First-principles data

Crystal, Space group, Case, Theory, Remark, Result
GaB2Sb2P, Amm2, -, DFT (r2SCAN), -, mean density of states in a window of roughly ±0.4 eV centred on EF 0.135 states/eV per atom
ZrSn3Se8, "R-3m, no. 166", -, PET-OMAD-S (machine-learned potential), -, minimum optical phonon frequency ω_min at the Γ point (imaginary modes negative) 42.53 cm^-1
Cu2PbGeS4, I-4, +1.2% biaxial strain in the (001) plane, WC, doubtful, electron effective mass m* 0.45 m₀
Mn2SeTe, "P-6m2, no. 187", -, PET-OMat-S (machine-learned potential), -, bulk modulus B 31 GPa
MoWS6, P4mm, -, DFT (PBE), -, mean density of states in a window of roughly ±0.2 eV centred on EF 0.251 states/eV per atom
HfTiVN3, P-3m1, P-3m1 order with 33% unlike pairs, SevenNet-l3i5 (machine-learned potential), -, transverse wave speed cT in a polycrystalline solid 3.360 km s⁻¹; Debye temperature (elastic) 521.1 K
NbReS2Se2, P3m1, -, PBE+D3(BJ), -, mean density of states in a window of roughly ±0.2 eV centred on EF 0.793 states/eV per atom
GaAl2Sb2As, "Imm2, no. 44", (001) in-plane biaxial strain of +1%, DFT (PBE), -, volume per atom 28.1 Å³ per atom
Ta3NbO10, "Pm, no. 6", "under uniaxial strain of +1% in the [010] direction, other dimensions fixed", DFT (PBEsol), -, calculated energy gap 1.42 eV
TiSi, "Cmmm, no. 65", (001) in-plane biaxial strain of +4.5%, PET-OMat-S (machine-learned potential), -, minimum optical phonon frequency ω_min at the Γ point (imaginary modes negative) 142.1 cm^-1
CdGa2Bi2, Cmmm, -, DFT (r2SCAN), -, volume per atom 26.8 Å³ per atom
GaB3Sb4, "Amm2, no. 38", -, DFT (PBEsol), -, ΔEf 0.39 eV per atom
TmLa, "P-6m2, no. 187", "+2.25% shear, axes [1-100] and [11-20]", DFT (PBE), -, mean nearest-neighbour (NN) spacing 3.676 Å; shortest La–neighbor distance in the first coordination shell 3.676 Å; distance from La to its farthest first-shell neighbor 3.769 Å
H2CdO2, -, "2D form, under an in-plane biaxial strain of +1%", HSE06@PBE, -, conduction band minimum below the vacuum level 1.87 eV
Fe3N4, "Fd-3m, no. 227", -, DFT (PBEsol), -, ρ 6.161 g/cm³; mean nearest-neighbour (NN) spacing 1.803 Å; lattice parameter a 7.841 Å; mean distance d_avg of the 4 nearest atoms from the N site 1.885 Å
TiSiO4, "P4_122, no. 91", -, HSE06+D3(BJ), -, calculated energy gap 5.23 eV